DFT results

[r2SCAN meta-GGA] tetragonal Si₂Zr(1 1 2) slab (space group P4₂/nmc): surface energy γ = 1.74 J m-2
[r2SCAN meta-GGA] monoclinic BGa₇N₈(0 2 1) slab (space group Cm): surface energy γ = 1.65 J m-2
[r2SCAN meta-GGA] Cs3Hf3Ge3TaO16 (space group R3m), (01-12) surface: surface energy γ = 0.85 J m-2
[r2SCAN+rVV10] cubic AlSc₂Tc(3 1 1) slab (space group Fm3̄m): surface energy γ = 2.03 J m-2
[r2SCAN meta-GGA] monoclinic BiNa₂NbO₆(1 0 0) slab (space group P2₁/c): surface energy γ = 0.89 J m-2
[r2SCAN meta-GGA] Dy6CdTiO12 (space group Cm), (010) surface: surface energy γ = 1.38 J m-2
[r2SCAN+rVV10] tetragonal ordered Sr₄Sb₂Se₀.₅S₀.₅(1 0 0) slab (space group I4̄): surface energy γ = 0.62 J m-2
[r2SCAN meta-GGA] monoclinic BiCs₂LiO₃(1 0 1̄) slab (space group P2₁/m): surface energy γ = 0.15 J m-2
[r2SCAN meta-GGA] rhombohedral Co₃MnY₂(112̄3) slab (space group R3̄m): surface energy γ = 1.42 J m-2
[r2SCAN meta-GGA] tetragonal ordered Ga₀.₅Al₀.₅Sb₀.₇₅As₀.₂₅(0 0 1) slab (space group P4̄m2): surface energy γ = 0.77 J m-2
[r2SCAN meta-GGA] orthorhombic Pt₅Si₃(1 1 0) slab (space group Pbam) (remark: perhaps lowered by a distortion): surface energy γ = 1.27 J m-2
[r2SCAN meta-GGA] hexagonal C₃NbZr₂(202̄1) slab (space group P6₃/mmc) (remark: perhaps lowered by a distortion): surface energy γ = 2.53 J m-2
[r2SCAN meta-GGA] rhombohedral Al₆Cu₃Lu₂Zn₈(112̄0) slab (space group R3̄m): surface energy γ = 1.22 J m-2
[r2SCAN meta-GGA] orthorhombic Cd₄OS₃(1 0 0) slab (space group Pmn2₁): surface energy γ = 0.49 J m-2
[r2SCAN meta-GGA] chalcopyrite AlCuS₂(2 1 1) slab: surface energy γ = 0.75 J m-2
[r2SCAN meta-GGA] orthorhombic CN₂Zn(1 1 0) slab (space group Cmc2₁): surface energy γ = 0.49 J m-2